Si-for-Hf substitution at the (100)-plane 180° ferroelectric domain wall in o-phase (Pca2_1) Hf₀.₅Zr₀.₅O₂, with the tetragonal pattern reversed and the polar layers in register, cations ordered in planes that alternate along c, charge 0, defect at (0, 0, 0) of the non-polar parent's cell, one defect per 51 Å² of wall by LDA on r²SCAN+rVV10 geometries (remark: not checked against measurements; the defect partly reverses its neighbours; the wall doesn't stay at some places; the wall slides freely from some places) => E_b to the domain wall (positive if attractive) 0.014 eV
yttrium substituting for gallium at the 180-degree domain wall on (213̄0) in wurtzite GaN, array of kinks spaced 2.5 cells apart on an IDB*, wall moves as the kinks move, defect of charge 0, wall area 87 Å²/defect by LDA on r²SCAN+rVV10 geometries (remark: not checked against measurements) => E_b to the domain wall (positive if attractive) 0.177 eV, absolute difference in defect energy between the two domains 0.000 eV
Al-for-Hf substitution at the (010)-plane 180° ferroelectric domain wall in o-phase (Pca2_1) Hf₀.₅Zr₀.₅O₂, opposite sign of tetragonal distortion in the two domains, no polar-layer offset, local Pbca structure, cations layered along [001], defect of charge -1 at fractional coordinates (0, 0, 0) of the paraelectric parent, wall area 53 Å² per defect by r²SCAN on r²SCAN+rVV10 geometries (remark: not checked against measurements; uncorrected for its images' field, which can attract the wall) => E_b to the domain wall (positive if attractive) 0.003 eV, absolute difference in defect energy between the two domains 0.014 eV
Hf-for-Zr substitution at the (100)-plane 180° ferroelectric domain wall in o-phase (Pca2_1) Hf₀.₅Zr₀.₅O₂, with the tetragonal pattern reversed and the polar layers in register, cations ordered in planes that alternate along c, charge 0, defect at (0.5, 0, 0.5) of the non-polar parent's cell, one defect per 51 Å² of wall by r²SCAN+rVV10 (remark: not checked against measurements) => E_b to the domain wall (positive if attractive) 0.005 eV, absolute difference in defect energy between the two domains 0.000 eV
Fe in place of Ti paired with a vacancy of O at the head-to-tail 90° domain wall on (101) in tetragonal PbTiO3, charge +1, defect at (0.5, 0.5, 0.5) and (0.5, 0.5, 0) of the non-polar parent's cell, one defect per 89 Å² of wall by r²SCAN on r²SCAN+rVV10 geometries (remark: not checked against measurements; the periodic cell distorts the wall's potential step; uncorrected for its images' field, which can attract the wall) => E_b to the domain wall (positive if attractive) 0.273 eV, absolute difference in defect energy between the two domains 0.138 eV
substitutional Nb on the Ti site at the 180° domain wall lying in the (100) plane of tetragonal BaTiO₃, coherently strained on SrTiO₃, defect in the +1 charge state at (0.5, 0.5, 0.5) of the non-polar reference cell, areal defect density on the wall 1/65 Å⁻² by r²SCAN on r²SCAN+rVV10 geometries (remark: not checked against measurements; uncorrected for its images' field, which can attract the wall) => E_b to the domain wall (positive if attractive) 0.003 eV, absolute difference in defect energy between the two domains 0.000 eV
iron substituting for gallium at the 180-degree domain wall on (101̄0) in wurtzite GaN, zigzag inversion domain boundary (IDB*), charge state q = 0, one defect per 99 Å² of wall by LDA on r²SCAN+rVV10 geometries (remark: not checked against measurements) => E_b to the domain wall (positive if attractive) 0.085 eV, absolute difference in defect energy between the two domains 0.000 eV
substitutional Gd on the Hf site with a paired O vacancy at the 180° domain boundary on the (010) plane in polar Pca2₁ Hf₀.₅Zr₀.₅O₂, polar layers in register with no change of tetragonal pattern, alternating cation planes normal to c, complex with q = +1 at (0, 0, 0) and (0.25, -0.25, 0.25) referred to the non-polar parent cell, O site in 3-fold coordination, domain boundary area of 53 Å² per complex by LDA on r²SCAN+rVV10 geometries (remark: not checked against measurements; the wall slides freely from some places; the wall is held partway through a step, so it depends on the defects' spacing; uncorrected for its images' field, which can attract the wall) => E_b to the domain wall (positive if attractive) 0.624 eV
O vacancy at the 180° domain wall on (100) in tetragonal BaTiO₃, coherently strained on SrTiO₃, defect in the +2 charge state at (0.5, 0.5, 0) of the non-polar reference cell, areal defect density on the wall 1/65 Å⁻² by LDA on r²SCAN+rVV10 geometries (remark: not checked against measurements; the defect partly reverses its neighbours; uncorrected for its images' field, which can attract the wall) => E_b to the domain wall (positive if attractive) 0.038 eV, absolute difference in defect energy between the two domains 0.001 eV
a vacancy of O at the 180° domain wall on (100) in polar orthorhombic (Pca21) HfO2, with the tetragonal pattern kept and the polar layers in register, charge 0, defect at (0.25, 0.75, 0.25) of the non-polar parent's cell, 3-fold O site, one defect per 51 Å² of wall by HSE06 on r²SCAN+rVV10 geometries (remark: not checked against measurements; the fixed cell favours places midway through a step) => E_b to the domain wall (positive if attractive) 0.098 eV
arsenic substituting for nitrogen at the 180-degree domain wall on (101̄0) in wurtzite AlN, zigzag inversion domain boundary (IDB*), charge state q = 0, one defect per 185 Å² of wall by LDA on r²SCAN+rVV10 geometries (remark: not checked against measurements; a deeper place may be missing) => E_b to the domain wall (positive if attractive) 0.047 eV
Sr in place of Hf at the 180° domain wall on (010) in polar orthorhombic (Pca21) HfO2, with the tetragonal pattern kept and the polar layers in register, charge -2, defect at (0, 0, 0) of the non-polar parent's cell, one defect per 53 Å² of wall by HSE06 on r²SCAN+rVV10 geometries (remark: not checked against measurements; the wall slides freely from some places; uncorrected for its images' field, which can attract the wall) => E_b to the domain wall (positive if attractive) 0.183 eV
La in place of Hf paired with a vacancy of O at the 180° domain wall on (110) in polar orthorhombic (Pca21) Hf0.5Zr0.5O2, with the tetragonal pattern reversed and the polar layers in register, cations ordered in planes that alternate along c, charge +1, defect at (0, 0, 0) and (0.25, -0.25, 0.25) of the non-polar parent's cell, 3-fold O site, one defect per 74 Å² of wall by PBEsol on r²SCAN+rVV10 geometries (remark: not checked against measurements; the defect changes its form as the wall passes; a layer can be half reversed, so the wall's places are only nominal; uncorrected for its images' field, which can attract the wall) => E_b to the domain wall (positive if attractive) 1.002 eV
substitutional F atom occupying the O site at the (112̄0) wall between 180° domains in R3c LiNbO₃, Y domain wall, defect in charge state +1 at fractional (0.625, 0.875, 0.25) of the non-polar rhombohedral parent cell, 82 Å² of wall area per defect by r²SCAN on r²SCAN+rVV10 geometries (remark: not checked against measurements; uncorrected for its images' field, which can attract the wall) => E_b to the domain wall (positive if attractive) 0.213 eV, absolute difference in defect energy between the two domains 0.020 eV
Zr in place of Hf at the 180° domain wall on (010) in polar orthorhombic (Pca21) HfO2, with the tetragonal pattern kept and the polar layers in register, at -1% biaxial strain across the polar axis, charge 0, defect at (0, 0, 0) of the non-polar parent's cell, one defect per 53 Å² of wall by r²SCAN+rVV10 (remark: not checked against measurements) => E_b to the domain wall (positive if attractive) 0.035 eV, absolute difference in defect energy between the two domains 0.000 eV
B in place of Al paired with O in place of N at the 180° domain wall on (11-20) in wurtzite AlN, the armchair inversion boundary, charge +1, defect at (0.333, 0.667, 0) and (-0.333, 0.333, 0) of the non-polar parent's cell, one defect per 107 Å² of wall by HSE06 on r²SCAN+rVV10 geometries (remark: not checked against measurements; uncorrected for its images' field, which can attract the wall) => E_b to the domain wall (positive if attractive) 0.469 eV, absolute difference in defect energy between the two domains 0.000 eV